compound; functional; remark; energy of the substitutional Mn above the most stable state of Mn there [eV]; energy of the pair of substitutional Mn and a vacancy on Cu sites above the most stable state of Mn there [eV]
manganese diffusion in bulk face-centered cubic copper; RPBE; the same calculation in r2SCAN missed its lab check; 0.00; 1.00